First-principles data

Task: estimate the M06-2X result for a neutral O interstitial in LiAlPb2O6 (space group R3) (40-atom cell).
Answer: theoretical largest gap near E$_{F}$ 4.808 eV and theoretical E$_{gap}$ (HOMO-LUMO) 4.808 eV

Task: estimate the hybrid DFT (HSE06) result for Nb substituting for Ti (10-fold site) in rhombohedral NiPtSi$_{2}$Ti$_{2}$ (space group #160) (1/8 substitution).
Answer: theoretical largest gap near E$_{F}$ 1.122 eV and theoretical E$_{gap}$ (HOMO-LUMO) 0.000 eV

Q: What does WC give for Br substituting for Te in cubic barium telluride (space group #221) (1/16 substitution)?
A: The theoretical largest gap near E$_{F}$ is 0.813 eV and the theoretical E$_{gap}$ (HOMO-LUMO) is 0.000 eV.

Task: estimate the AM05 result for Zn substituting for B (site 2 of 5) in rhombohedral Al$_{2}$B$_{5}$N$_{7}$ (space group #160) (5% Zn-doped).
Answer: theoretical largest gap near E$_{F}$ 2.530 eV and theoretical E$_{gap}$ (HOMO-LUMO) 0.000 eV